We ran DFT-r2SCAN on LiSnP [P63mc] and found that its ρ_calc is 3.59 g/cc, its formation energy with respect to competing phases is 41 meV per atom and its energy of cohesion is 3.12 eV per atom. When the Mn-Fe-Co-Al compound MnFeCoAl [F-43m] is calculated with DFT-r2SCAN, the ρ_calc is 6.85 g/cc, the formation energy with respect to competing phases is 134 meV per atom, the energy of cohesion is 4.22 eV per atom and the electronic density of states at the Fermi level N(EF) is 0.59 per eV per atom. We ran r2SCAN+rVV10 on In2GeS [P-4m2] and found that its ρ_calc is 5.07 g/cc, its formation energy with respect to competing phases is 54 meV per atom and its energy of cohesion is 3.41 eV per atom. We ran r2SCAN+rVV10 on walstromite (BaCa2Si3O9) and found that its ρ_calc is 3.76 g/cc, its formation energy with respect to competing phases is -18 meV per atom and its energy of cohesion is 6.44 eV per atom. In the lab, it shows a density of 3.73 g/cm³ (walstromite, synthetic, X-ray cell).